First-principles data

crystal	space group	system	functional	remark	result
hexagonal La2O3	P-3m1	vanadium substitutional on La, charge 0, spin 1, about C3v symmetry, nucleus: La with 7 O at 2.36 to 2.75 Å, 3.93 Å from the atom with the most spin, mean of 6 alike	HSE	-	spin-up minus spin-down electron count in the atom's Voronoi cell 0.001 electrons; d-orbital spin population in the atom's PAW sphere 0.001 electrons
an Al vacancy near the interface of pseudomorphic Al0.25Ga0.75N on GaN(0001)	-	6.1 Å into the Al0.25Ga0.75N from interface 2, the N face, (000-1), of GaN against Al0.25Ga0.75N, at a site bonded to 4 N	HSE	one site in one model; this method missed its lab check	isotropic part of the 14N hyperfine tensor at the atom with the largest spin, charge state -1 18.6 MHz
NbAl3	I4/mmm	Sn in solid solution, Δμi ≤ 0 and vacancy E_f ≥ 0 as the only bounds on the rich limits, no limits from other compounds	PBEsol on r²SCAN geometries	the same calculation in r2SCAN missed its lab check	equilibrium Ea for Al-vacancy-assisted diffusion from the ground-state site, Nb-rich 2.27 eV; equilibrium activation energy Q for diffusion via Al vacancies in the Al-rich limit, measured from its lowest-energy site 2.84 eV
non-crystalline HfO2 carrying 6.7 fluorine atoms per nm² of surface	-	Al atom (bonded to 2 C and Cl, and to O of the surface) of intact adsorbed AlMe2Cl, θ = 0.84 nm⁻²	HSE06 ΔSCF on r²SCAN+rVV10 geometries	its lab check passed, but had no case like this; one small patch, and a learned potential made the glass; the surface is metastable, as it has a lower form; its calibration, in a metal, may not carry over	BE(Al 2p3/2) relative to E_vac of the surface prior to adsorption (single-line experimental calibration) 78.81 eV